Crystal	Space group	Case	Method	Remark	Total aluminum spin population [electrons]	Total hydrogen spin population [electrons]	Total oxygen spin population [electrons]
theta-Al$_{2}$O$_{3}$	No. 12	H interstitial defect, charge 0, spin 1/2, about Cs symmetry	HSE06	this charge is never the stable one	0.07	0.54	0.39